| Crystal | Space group | System | Method | Result |
|---|---|---|---|---|
| hexagonal GaScMg | No. 189 | - | r2SCAN meta-GGA | length of lattice vector a 6.985 Å; lattice constant c 4.235 Å; ρ 3.869 g/cm3; mean nearest-neighbor separation 2.784 Å; shortest interatomic distance 2.687 Å |
| LaIrAl6 | P4/mmm | Ge substituting for Al (9-fold site), 1 in 24 | r2SCAN meta-GGA | length of lattice vector a 4.292 Å; lattice constant c 8.409 Å; mean distance between the dopant and its 9 nearest neighbours 2.830 Å; relative change in volume per atom -0.111 % |
| cubic TiSr6O8 | No. 225 | - | DFT (PBEsol) | length of lattice vector a 9.954 Å |
| orthorhombic magnesium tin nitride | - | Nb replacing Sn, 1 in 8 | r2SCAN meta-GGA | length of lattice vector a 5.933 Å; unit-cell parameter b 6.882 Å; lattice constant c 5.481 Å; mean distance between the dopant and its 4 nearest neighbours 1.961 Å; relative change in volume per atom 0.448 % |